According to r²SCAN+rVV10, V single atom on defective free-standing 1H-MoSe2 monolayer with one missing Mo atom (adsorption geometry, 80-atom sheet under periodic boundary conditions) has a HOMO level, with the atom-side vacuum level as zero of -5.03 eV and a lowest unoccupied molecular orbital (LUMO) energy with respect to the vacuum on the atom's side of the sheet of -4.69 eV.
According to optB86b-vdW, HfSSe/SnS2 heterobilayer (top/bottom) in AbC/AcB stacking, upper layer S-Hf-Se bottom to top (stacking notation starts at the bottom, capitals mark anions, common in-plane lattice imposed on the layers) (remark: not checked against measurements) has a valence band edge E_v relative to the vacuum above the top surface of -5.869 eV and a conduction band minimum relative to the top vacuum level of -5.403 eV.
At the HSE06 ΔSCF on r²SCAN+rVV10 geometries level, a C atom (bonded to 3 H and C; one of 4 alike) of intact adsorbed SiH2(NEt2)2 on a-Al2O3 with OH coverage of 7.2 nm⁻² (at a coverage of 0.45/nm²) (remark: not checked against measurements; one small patch, and a learned potential made the glass; the surface is metastable, as it has a lower form) shows a C 1s chemical shift with respect to C bonded to 3 H and C in BDEAS vapor of -0.04 eV.
According to r²SCAN+rVV10, a 3-atom Re cluster on monolayer h-BN (unreacted with the surface) (remark: this method missed its lab check; the flat form may be barely stable, or a saddle; the flat form isn't level) has an energy of the heaped or upright form relative to the flat-lying form of -0.49 eV.
At the r²SCAN+rVV10 with PBEsol's Born charges and ε∞ level, a perovskite BaZrO3 supercell of 8 formula units with 2 Ba replaced by La and another 1 Ba removed (lowest-energy configuration found, zero stress, space group Pm, pseudocubic axes a ≤ b ≤ c, single-domain response at 0 K and constant strain) (remark: not checked against measurements; the cell is polar, so this may be a frozen ferroelectric's response) shows a dielectric constant along b between fields of ±1 MV/cm of 62.2, a P_ind along b (E = 1 MV/cm, stiffer sense) of 5.04 μC cm⁻², a b-axis energy storage density (ESD) at 1 MV/cm in the stiffer sense of 2.49 J/cm³, a change in polarization on applying 1 MV/cm along the softer of the ±b directions of 5.80 μC cm⁻² and a charged energy density for a b-axis field of 1 MV/cm with the dielectrically softer polarity of 3.05 J/cm³.
At the r²SCAN on HSE06 geometries level, a silicon-on-hafnium antisite defect neighboring a missing hafnium atom in hafnon (HfSiO4) (charge 0, spin 1, about C1 symmetry, nucleus: O with 1 Si at 1.70 Å and 1 Hf at 2.38 Å, 3.08 Å from the atom with the most spin) shows a nuclear quadrupole coupling constant of ¹⁷O of -13.4 MHz and a ∫(ρ↑ − ρ↓) dV over the atom's Voronoi cell of 0.807 electrons.
At the ωB97M-V//ωB97X-D3(BJ) level, gaseous S(OH)(OtBu) (name: (tert-butoxo)(hydroxo)sulfur) (remark: not checked against measurements) shows a vertical ionization energy of 8.61 eV, an AIE of 7.95 eV, an AEA (anion rearranges) of 1.22 eV and a vertical photodetachment energy of the anion in its rearranged form of 2.23 eV.
At the RPBE//rev-vdW-DF2 level, chd adsorbed on Rh(111) precovered with 1.9 (EtCp) per nm² (1.57 nm² cell, chd: 1,3-cyclohexadiene) (remark: the same calculation in rev-vdW-DF2 missed its lab check on clean surfaces; the clean surface's cell may differ in width) shows a ΔE_ads relative to the clean surface (positive = weaker adsorption) of 0.31 eV.
At the r2SCAN level, an O atom (of a hydroxyl; neighbours Ga at 2.06 Å (which has 5 O), In at 2.12 Å (5 O); H at 0.993 Å; 0.99 Å from the defect) at interstitial H (charge -1; as a hydroxyl; nearest metals Ga at 2.4 Å, In at 2.4 Å, Ga at 2.5 Å, Zn at 2.6 Å and Ga at 2.7 Å) in amorphous multicomponent oxide with In, Ga and Zn cations in a mole ratio of 1:4:1 (remark: not checked against measurements; a learned potential made the glass; metals trap two of the electrons, and in HSE06 such forms are almost never as stable as charge +1; without the cell's charged background, about 0.2 eV higher per unit of positive charge; with the core hole its sign may differ) shows an O 1s binding energy shift in the initial-state approximation, relative to the O mean in the pristine film of 0.12 eV and an initial-state O 1s core-level shift (CLS) from the same atom's binding energy in the pristine structure of 0.61 eV.
At the r2SCAN level, an extra Ag atom in amorphous ZrSiO4 (Fermi level at mid-gap) (remark: not checked against measurements; a learned potential made the glass) shows a thermodynamically stable charge state of 1 e.
At the ωB97M-V//ωB97X-D3(BJ) level, the gas-phase abstraction Ti(CH3)2Cp2 + CH3 → Ti(CH2)(CH3)Cp2 + CH4 (remark: this method missed its lab check on transition metals' reaction enthalpies) shows a 298 K reaction enthalpy of -34.1 kJ mol⁻¹, a free enthalpy of reaction Δ_rG at 100 °C and 1 bar of -33.7 kJ mol⁻¹, a free enthalpy of reaction Δ_rG at 200 °C and 1 bar of -33.4 kJ mol⁻¹, a free enthalpy of reaction Δ_rG at 300 °C and 1 bar of -33.1 kJ mol⁻¹ and a free enthalpy of reaction Δ_rG at 400 °C and 1 bar of -32.6 kJ mol⁻¹.
According to HSE06, interstitial Fe in zinc-blende GaAs in F-43m (charge +2, spin 2, about C3v symmetry, nucleus: Fe with 4 As at 2.48 to 2.61 Å and 6 Ga at 2.86 to 3.00 Å, part of the defect and with the most spin) (remark: transition-metal guests' couplings missed their lab check; the orbital term is left out, and may be large) has a ⁵⁷Fe hyperfine coupling constant A_1 (principal values A_1, A_2, A_3 in order of increasing magnitude) of -7.59 MHz, an intermediate-magnitude eigenvalue of the iron-57 hyperfine A-tensor of -7.59 MHz, a largest-magnitude principal value of the ⁵⁷Fe hyperfine tensor of -20.9 MHz and a core-polarization contribution to the ⁵⁷Fe isotropic hyperfine coupling constant of -28.0 MHz.
At the r²SCAN+rVV10 level, the removal of one surface atom as SiBr2(g) on Si(111) slab with Br surface coverage of 2.6 atoms per square nanometre, built from the bare (2×2) surface with adatoms and rest atoms (A = 1.53 nm² per surface cell) (remark: not checked against measurements; an upper bound) shows an E_removal (easiest site found, any ligands from the surface) of 4.23 eV.
At the transition-state theory on RPBE//r²SCAN+rVV10 level, the reaction Mg-O-H* + AlMe3 → Mg-O-AlMe2* + CH4 (next cycle's ligand exchange; following O-H* + MgCp2 → O-Mg(C5H5)* + CpH and then O-Mg(C5H5)* + H2O → O-Mg(OH)* + CpH; the grafted Mg is bonded to two O and one OH of the surface) on α-cristobalite SiO2(101) surface with 4.9 single silanol groups/nm² (lateral cell size 1.63 nm²) (remark: r2SCAN+rVV10 missed its lab check on barriers; other bonds change too; the reference surface relaxed to a lower form; the starting fragment isn't quite the equation's; the surface rearranged as it relaxed) shows a log_10 k(100 °C) for barrier crossing by the adsorbed reactant (k in s⁻¹) of -0.6, a log_10 k(200 °C) for barrier crossing by the adsorbed reactant (k in s⁻¹) of 2.2, a log_10 k(300 °C) for barrier crossing by the adsorbed reactant (k in s⁻¹) of 4.1 and a log_10 k(400 °C) for barrier crossing by the adsorbed reactant (k in s⁻¹) of 5.4.
At the harmonic transition-state theory on RPBE//rev-vdW-DF2 level, the reaction SiCl3I* → SiCl3* + I* on Si-terminated Mo5Si3(110) shows a log10(k_rev/s⁻¹) at 300 °C, per site at unit coverages of -0.9 and a log10 γ at 300 °C, γ = reaction probability per gas-surface collision of -9.1.
At the r2SCAN level, LiF in Fm-3m (in tension along [111], other stresses relaxed) (remark: past the first instability in r2SCAN) shows a d(Li–F) of the most stretched bond at tensile strain ε = 32.5% of 2.242 Å, a d(Li–F) of the most stretched bond at tensile strain ε = 35% of 2.266 Å, a d(Li–F) of the most stretched bond at tensile strain ε = 37.5% of 2.291 Å, a d(Li–F) of the most stretched bond at tensile strain ε = 40% of 2.317 Å, a d(Li–F) of the most stretched bond at tensile strain ε = 42.5% of 2.343 Å and a d(Li–F) of the most stretched bond at tensile strain ε = 45% of 2.371 Å.